Crystal & Space group & System & Functional & Result \\
\hline
YbCuAl2 & R-3m & - & DFT-r2SCAN & density of states at the Fermi energy 0.67 per eV per atom \\
PtP$_2$O$_6$ & Pmna, #53 & - & DFT-r2SCAN & electron band mass 4.50 m0 \\
Ti$_3$Co$_2$Si$_4$ & C2/m, #12 & - & DFT-r2SCAN & average volume per atom 13.5 Å³/atom \\
La$_2$InAl$_2$ & P4/mbm, #127 & - & DFT-r2SCAN & 11 component of the elastic stiffness tensor in Voigt notation 74.8 GPa; 12 component of the elastic stiffness tensor in Voigt notation 35.6 GPa; 13 component of the elastic stiffness tensor in Voigt notation 42.3 GPa; 33 component of the elastic stiffness tensor in Voigt notation 96.7 GPa; 44 component of the elastic stiffness tensor in Voigt notation 51.2 GPa; 66 component of the elastic stiffness tensor in Voigt notation 8.4 GPa \\
YAu8 & I4/mmm & - & DFT-r2SCAN & C$_{abs}$/V of a small sphere in water (400–700 nm) 29 μm²/μm³; C$_{abs}$/V of a small sphere in water (700–1350 nm) 3.0 μm²/μm³ \\
SrZn$_{13}$ & Fm-3c, #226 & - & DFT-r2SCAN & shortest Zn–Zn bond length 2.54 Å; minimum strontium–zinc bond distance d$_{min}$ 3.52 Å \\
RhPd5Au6 & Immm & - & DFT-r2SCAN & calculated band gap 0.00 eV \\
La$_4$Ga$_3$ & R-3, #148 & - & DFT-r2SCAN & average volume per atom 28.0 Å³/atom \\
antiperovskite La$_3$InO & Pm-3m, #221 & - & r2SCAN+rVV10 & ΔE$_f$ -1.63 eV per atom \\
K$_3$Sr$_2$NpS$_6$ & C2/m, #12 & - & DFT-HSE06 & calculated band gap 2.01 eV \\
GaAm$_2$SbO$_7$ & Imma, #74 & - & DFT-HSE06 & calculated lowest direct bandgap 2.21 eV \\
Ba$_4$Ag$_2$Zn & I4/mmm, #139 & - & DFT-r2SCAN & optical reflectivity R at 450 nm 38 %; optical reflectivity R at 550 nm 35 %; optical reflectivity R at 633 nm 34 %; optical reflectivity R at 650 nm 40 % \\
CuZnSnO$_4$ & Imma, #74 & - & r2SCAN+U & 3d-projected electron count per Cu site in the occupied bands 9.2; normalized first moment of the occupied Cu 3d projected density of states about the VBM -3.34 eV; 3d-projected electron count per Zn site in the occupied bands 9.9; normalized first moment of the occupied Zn 3d projected density of states about the VBM -4.85 eV; 5s-projected electron count per Sn site in the occupied bands 0.6; normalized first moment of the occupied Sn 5s projected density of states about the VBM -6.92 eV \\
CsAgCo$_2$Cl$_6$ & C2/c, #15 & - & r2SCAN+U+rVV10 & convex hull distance ΔE$_{hull}$ 60 meV per atom; ρ 3.49 g/cm³ \\
Mn2CrV3(PO4)6 & P1 & - & r2SCAN+U & net magnetic moment μ 0.00 μB/atom \\
La$_4$Co$_3$Ni & Pmm2, #25 & - & DFT-r2SCAN & shortest Co–Co bond length 2.25 Å; minimum cobalt–nickel bond distance d$_{min}$ 2.40 Å; minimum lanthanum–nickel bond distance d$_{min}$ 2.95 Å; minimum lanthanum–cobalt bond distance d$_{min}$ 2.99 Å \\
Ba$_4$ZnTiTa$_2$O$_{12}$ & P4/mmm, #123 & - & DFT-r2SCAN & 11 component of the elastic stiffness tensor in Voigt notation 297 GPa; 12 component of the elastic stiffness tensor in Voigt notation 81.1 GPa; 13 component of the elastic stiffness tensor in Voigt notation 113 GPa; 33 component of the elastic stiffness tensor in Voigt notation 256 GPa; 44 component of the elastic stiffness tensor in Voigt notation 105 GPa; 66 component of the elastic stiffness tensor in Voigt notation 73.0 GPa \\
La2ZnIrO6 & P21/c & - & DFT-r2SCAN & electron effective mass at 13° from the c axis 1.6 m0; CB effective mass m$_e$* at 13° from the a* direction 4.4 m0; electron effective mass along [010] 9.5 m0 \\
L12 YPd$_3$ & - & - & DFT-r2SCAN & Y 4d partial density of states at the Fermi level per eV per Y atom 0.35; Pd 4d partial density of states at the Fermi level per eV per Pd atom 0.13 \\
Ca$_4$SnAs & P4/mmm, #123 & - & DFT-r2SCAN & average volume per atom 31.9 Å³/atom \\
NbIrP & Pnma, #62 & - & DFT-r2SCAN & ΔE$_f$ -0.84 eV per atom \\
WRuRhPt & Pmmm & 99Ru Mössbauer spectrum & DFT-r2SCAN & δ(Ru) relative to metallic Ru -0.17 mm/s; eQV_zz(Ru) -0.09 mm/s; electric field gradient (EFG) V$_{zz}$ at ruthenium nuclei -1.20 ×10²¹ V/m²; quadrupole asymmetry parameter for ruthenium 0.97 \\
La$_2$In & P-6m2, #187 & - & DFT-r2SCAN & 5d-projected electron count per La site in the occupied bands 2.1; occupied La 5d band center relative to the Fermi level -1.17 eV; 4f-projected electron count per La site in the occupied bands 0.1; occupied La 4f band center relative to the Fermi level -0.69 eV; 5s-projected electron count per In site in the occupied bands 1.2; occupied In 5s band center relative to the Fermi level -5.09 eV \\
Sc$_2$RhCuIn$_4$ & Amm2, #38 & - & DFT-r2SCAN & ε$_1$ at 633 nm -0.99; imaginary relative permittivity (2nk) at 633 nm 16 \\